Simulation summary

With HSE06 hybrid DFT, we obtain for KHF2 in P63/mmc, hexagonal an electron effective mass m* of 0.65 m₀.

Calculations on Ba3PbS4 in P4/mmm, tetragonal with mBJ yield an electron effective mass m* of 0.32 m₀.

With r2SCAN+D3(BJ), we obtain for C38H22 in P21/c, monoclinic (pressure: 0.5 GPa) (remark: doubtful: two programs disagree under rVV10) an electron effective mass m* of 2.95 m₀.

With r2SCAN meta-GGA, we obtain for SrBi2O6 in P-31m (at 2.5 GPa) an electron effective mass m* of 0.40 m₀.